Simulation summary

DFT (r2SCAN) run on Ca₃Ni₃Pt₂O₁₂ (space group C2/m) finished: formation energy = -1.54 eV/atom
r²SCAN+rVV10 run on Cd₃MnSe₄ (space group P4̄3m) finished: formation energy = -0.77 eV/atom
DFT (r2SCAN) run on RbTlSeO₃ (space group P3̄m1) finished: formation energy = -1.23 eV/atom
DFT (PBE) run on Mg2TiB6 (space group P6/mmm) finished: formation energy = -0.41 eV/atom